| Formula | Symmetry | System | Functional | Remark | Result |
|---|---|---|---|---|---|
| hafnium zirconate | #7 | Ag dopant on a Hf site, polar orthorhombic phase, Hf and Zr in alternate (001) planes, charge 0, spin 1/2, about C1 symmetry | HSE06 | - | integrated spin density summed over all Ag sites 0.04 electrons; integrated spin density summed over all Hf sites -0.01 electrons; integrated spin density summed over all O sites 0.99 electrons; integrated spin density summed over all Zr sites -0.02 electrons |
| rutile titanium(IV) oxide | - | Ag dopant on a Ti site, charge 0, spin 1/2, about D2h symmetry | DD-PBE0 on HSE06 geometries | this charge is never the stable one | integrated spin density summed over all Ag sites 0.38 electrons; integrated spin density summed over all O sites 0.53 electrons; integrated spin density summed over all Ti sites 0.10 electrons |